- Ga2MnWO8 [Cmmm]: GGA-PBEsol formation enthalpy -1.9 eV/atom
- Mn2GeI6 [P-31m], freestanding sheet, layer number N = 1: r2SCAN+rVV10 (remark: not the ground state) formation enthalpy -0.9 eV/atom
- Sr4Au2N [I4/mmm]: SevenNet-0 (machine-learned potential) formation enthalpy -0.7 eV/atom
- Na3AsS4 [Pmn21]: r²SCAN formation enthalpy -0.9 eV/atom
- HfTa2SnSe8 [P2/m], freestanding sheet, layer number N = 1: HSE06+D3(BJ) (remark: doubtful: it includes the strain energy of another functional's geometry) formation enthalpy -0.7 eV/atom
- NbV4Ru [Amm2]: GGA-PBEsol formation enthalpy -0.2 eV/atom
- ordered CoGe0.2Si0.8 [P4/m]: HSE (remark: doubtful: it includes the strain energy of another functional's geometry) formation enthalpy -0.1 eV/atom
- Na4InBr5 [I4/m]: LDA (remark: doubtful: it includes the strain energy of another functional's geometry) formation enthalpy -1.6 eV/atom
- FeCo6Ni5 [Immm]: r²SCAN formation enthalpy 0.0 eV/atom
- SnGeS2Se2 [P21/m], freestanding sheet, layer number N = 1: r2SCAN+rVV10 formation enthalpy -0.3 eV/atom
- Mg2Rh [I4/mmm]: rVV10 (remark: doubtful: it includes the strain energy of another functional's geometry) formation enthalpy -0.4 eV/atom
- Pb2Cd2SnSe5 [R-3m]: LAK (remark: doubtful: it includes the strain energy of another functional's geometry) formation enthalpy -0.6 eV/atom
- Au3Cu [I4/mmm]: r²SCAN formation enthalpy 0.0 eV/atom [experiment: Au3Cu (phase not stated): formation enthalpy -16.1 kJ/mol (298 K)]
- LaScPd2 [P4/mmm]: MACE-MPA-0 (machine-learned potential) formation enthalpy -0.8 eV/atom
- AlPSe3 [R3]: HSE06+D3(BJ) (remark: doubtful: it includes the strain energy of another functional's geometry) formation enthalpy -0.5 eV/atom
- SrYGa4 [I-4m2]: r²SCAN formation enthalpy -0.6 eV/atom
- Cd3Hg2SeS4 [Imm2]: GGA-PBEsol formation enthalpy -0.4 eV/atom
- Ca4Pd2N [I4/mmm]: PET-OMat-S (machine-learned potential) formation enthalpy -0.6 eV/atom
- ScMn4P2 [P42/mnm]: LDA (remark: doubtful: it includes the strain energy of another functional's geometry) formation enthalpy -0.8 eV/atom
- TiCr2MnO8 [Cm]: GGA-PBEsol formation enthalpy -2.1 eV/atom
- Ba4AgIn [P4/mmm]: PET-OMat-S (machine-learned potential) formation enthalpy -0.2 eV/atom
- Sc2Rh6B [Fm-3m]: GGA-PBEsol formation enthalpy -0.8 eV/atom
- Ba3SrS2H4 [Cm]: PET-MAD-S 1.6 (machine-learned potential) formation enthalpy -1.4 eV/atom
- Sr2UNiO6 [Fm-3m]: r²SCAN formation enthalpy -2.9 eV/atom